Q: What does DFT (PBE) give for Ti2CrN3 [Immm] (+3% shear strain between [100] and [010])?
A: The mean NN distance is 2.080 Å, the shortest N nearest-neighbour distance is 2.070 Å and the maximum first-shell bond length around nitrogen is 2.153 Å.

Q: What does DFT (PBEsol) give for cubic perovskite RbZnF3 [Pm-3m] (+1.5% shear strain between [110] and [001])?
A: The mean NN distance is 2.223 Å, the shortest F nearest-neighbour distance is 2.055 Å and the maximum first-shell bond length around fluorine is 2.055 Å.

Q: What does DFT (PBE) give for Ti5SiN8 [I-4] (+2% uniaxial strain along [100], other dimensions held)?
A: The mean NN distance is 1.869 Å, the shortest Si nearest-neighbour distance is 1.786 Å and the maximum first-shell bond length around silicon is 1.789 Å.

Q: What does DFT (PBE) give for HfZrSn2O8 [C2/m] (on the lattice of HfZrTi2O8)?
A: The mean NN distance is 2.037 Å and the Sn-site bond length averaged over the 6 nearest neighbours is 2.041 Å.

Task: estimate the rVV10 result for Cd3NiO4 [I4mm] (on the lattice of Cd3PbO4).
Answer: mean NN distance 2.096 Å and Ni-site bond length averaged over the 4 nearest neighbours 1.944 Å

Task: estimate the DFT (PBEsol) result for scandium disilicate (Sc$_2$Si$_2$O$_7$) [C2/m] (keeping the Er$_2$Si$_2$O$_7$ lattice).
Answer: mean NN distance 1.755 Å and Sc-site bond length averaged over the 6 nearest neighbours 2.214 Å

Q: What does DFT (PBE) give for HfRu$_2$IrO$_8$ [C2/m] ([100] axis strained by +2.4%, remaining dimensions unchanged)?
A: The mean NN distance is 2.006 Å, the shortest Ir nearest-neighbour distance is 2.031 Å and the maximum first-shell bond length around iridium is 2.053 Å.

Task: estimate the DFT (PBE) result for a two-dimensional crystal of AgInI$_2$ (+1.6% uniaxial strain along the shortest lattice vector, other dimensions fixed).
Answer: mean NN distance 2.956 Å, thickness excluding van der Waals radii 5.359 Å, shortest Ag nearest-neighbour distance 2.867 Å and maximum first-shell bond length around silver 3.131 Å

Q: What does DFT (r2SCAN) give for Ga$_3$B$_2$N$_5$ [I-4m2] (sheared by +1.5% between the [001] and [110] axes)?
A: The mean NN distance is 1.752 Å, the shortest N nearest-neighbour distance is 1.656 Å and the maximum first-shell bond length around nitrogen is 1.898 Å.

Task: estimate the DFT (PBEsol) result for Sc$_5$In$_2$GaN$_8$ [Cm] ([100] axis strained by +1.5%, remaining dimensions unchanged).
Answer: mean NN distance 2.223 Å, shortest N nearest-neighbour distance 2.167 Å and maximum first-shell bond length around nitrogen 2.358 Å

Q: What does DFT (PBEsol) give for Fe5PtNi4 [P4/mmm] (+5.4% shear strain between [100] and [001])?
A: The mean NN distance is 2.446 Å, the shortest Fe nearest-neighbour distance is 2.434 Å and the maximum first-shell bond length around iron is 2.707 Å.

Q: What does DFT (r2SCAN) give for GaAlNAs [R3m] (under biaxial strain of +1.5% in the (0001) plane, other dimensions fixed)?
A: The mean NN distance is 2.072 Å, the shortest Al nearest-neighbour distance is 1.876 Å and the maximum first-shell bond length around aluminum is 1.876 Å.

Q: What does DFT (LDA) give for zirconium(IV) nitride (Zr$_3$N$_4$) [Fd-3m] (keeping the Sn$_3$N$_4$ lattice)?
A: The mean NN distance is 2.090 Å and the average Zr-site bond length (first coordination sphere) is 2.140 Å.

Task: estimate the DFT (PBE) result for V$_3$Cr$_3$Ga$_2$ [Pmm2] (sheared by +1.12% between the [001] and [010] axes).
Answer: mean NN distance 2.375 Å, shortest Cr nearest-neighbour distance 2.237 Å and maximum first-shell bond length around chromium 2.896 Å

Task: estimate the DFT (LDA) result for a two-dimensional crystal of chromium disulfide (CrS$_2$).
Answer: mean NN distance 2.261 Å, thickness excluding van der Waals radii 2.952 Å, unit-cell edge length a 2.967 Å and Cr-site bond length averaged over the 6 nearest neighbours 2.261 Å

Q: What does DFT (PBEsol) give for B2 AuCd?
A: The mean NN distance is 2.876 Å, the unit-cell edge length a is 3.321 Å and the Cd-site bond length averaged over the 8 nearest neighbours is 2.876 Å.
In the lab, AuCd (Pm-3m) shows a = 3.323 Å (β1 (B2), stable above 60-80 °C).

Q: What does DFT (PBEsol) give for B2 RuAl [Pm-3m] (+1.5% biaxial strain in the (111) plane, other dimensions held)?
A: The mean NN distance is 2.577 Å, the shortest Al nearest-neighbour distance is 2.577 Å and the maximum first-shell bond length around aluminum is 2.612 Å.

Task: estimate the DFT (PBE) result for In2CeAs2 [P-3m1] (on the lattice of Li2CeAs2).
Answer: mean NN distance 2.774 Å and In-site bond length averaged over the 7 nearest neighbours 2.930 Å

Q: What does DFT (PBEsol) give for ScYAl2N4 [P2/m] (on the lattice of ScInAl2N4)?
A: The mean NN distance is 2.105 Å and the Y-site bond length averaged over the 6 nearest neighbours is 2.270 Å.

Q: What does DFT (PBE) give for a two-dimensional crystal of molybdenum(VI) oxide (MoO$_3$) (biaxial in-plane strain ε = -0.8%)?
A: The mean NN distance is 1.765 Å, the thickness excluding van der Waals radii is 6.458 Å, the shortest Mo nearest-neighbour distance is 1.680 Å and the maximum first-shell bond length around molybdenum is 2.161 Å.

Task: estimate the DFT (PBE) result for a two-dimensional crystal of Nb$_2$HfMoS$_4$Se$_4$.
Answer: mean NN distance 2.516 Å, thickness excluding van der Waals radii 3.485 Å, unit-cell edge length a 3.412 Å, unit cell dimension b 11.80 Å and Nb-site bond length averaged over the 6 nearest neighbours 2.538 Å

Task: estimate the DFT (PBE) result for W$_3$MoGeSi$_7$ [I4mm] (under biaxial strain of +3% in the (110) plane, other dimensions fixed).
Answer: mean NN distance 2.660 Å, shortest Si nearest-neighbour distance 2.638 Å and maximum first-shell bond length around silicon 2.811 Å

Q: What does DFT (PBE) give for AgLiTaNbO$_6$ [R3] ([0001] axis strained by +2%, remaining dimensions unchanged)?
A: The mean NN distance is 1.975 Å, the shortest Li nearest-neighbour distance is 2.130 Å and the maximum first-shell bond length around lithium is 2.376 Å.

Task: estimate the DFT (PBEsol) result for copper gallium telluride (CuGaTe$_2$) [R-3m] (keeping the CuAlTe$_2$ lattice).
Answer: mean NN distance 2.758 Å and Ga-site bond length averaged over the 6 nearest neighbours 2.861 Å

Q: What does DFT (PBEsol) give for a two-dimensional crystal of Bi$_2$Te$_2$Se (biaxial in-plane strain ε = -0.8%)?
A: The mean NN distance is 3.030 Å, the thickness excluding van der Waals radii is 7.269 Å, the shortest Se nearest-neighbour distance is 3.066 Å and the maximum first-shell bond length around selenium is 3.066 Å.

Q: What does DFT (PBEsol) give for ScCrH2 [Pmmm] (+2% uniaxial strain along [001], other dimensions held)?
A: The mean NN distance is 1.823 Å, the shortest H nearest-neighbour distance is 1.765 Å and the maximum first-shell bond length around hydrogen is 1.996 Å.

Task: estimate the DFT (PBEsol) result for filled skutterudite LaFe$_4$P$_{12}$ (under biaxial strain of +1% in the (001) plane, other dimensions fixed).
Answer: mean NN distance 2.279 Å, shortest Fe nearest-neighbour distance 2.230 Å and maximum first-shell bond length around iron 2.242 Å

Q: What does DFT (LDA) give for tausonite (STO) ([111] axis strained by +2.4%, remaining dimensions unchanged)?
A: The mean NN distance is 2.103 Å, the shortest O nearest-neighbour distance is 1.946 Å and the maximum first-shell bond length around oxygen is 1.946 Å.

Q: What does DFT (PBEsol) give for GeSiO$_4$ [Cmmm] ([001] axis strained by +2%, remaining dimensions unchanged)?
A: The mean NN distance is 1.827 Å, the shortest O nearest-neighbour distance is 1.808 Å and the maximum first-shell bond length around oxygen is 1.928 Å.

Task: estimate the DFT (PBE) result for PdCo$_3$GeSi$_3$ [R3] (under biaxial strain of +2% in the (0001) plane, other dimensions fixed).
Answer: mean NN distance 2.359 Å, shortest Pd nearest-neighbour distance 2.480 Å and maximum first-shell bond length around palladium 2.903 Å

Q: What does DFT (r2SCAN) give for Nb$_2$VN$_3$ [C2/m] (under biaxial strain of +3% in the (001) plane, other dimensions fixed)?
A: The mean NN distance is 2.152 Å, the shortest Nb nearest-neighbour distance is 2.108 Å and the maximum first-shell bond length around niobium is 2.255 Å.

Q: What does DFT (PBE) give for Cd5Se3Te2 [Imm2] (+2.25% shear strain between [100] and [001])?
A: The mean NN distance is 2.718 Å, the shortest Se nearest-neighbour distance is 2.682 Å and the maximum first-shell bond length around selenium is 2.721 Å.